First-principles data

Within PBE+D3(BJ), CaSe2 (space group I4/mmm) (+1% uniaxial strain along [001]) is found to have a unit-cell parameter a of 3.903 Å, a lattice parameter c of 10.00 Å, a ρ_calc of 4.318 g/cc, a mean distance to the closest neighbouring atom of 2.648 Å, a shortest Se nearest-neighbour distance of 2.461 Å and a longest Se bond length in the first coordination shell of 2.461 Å.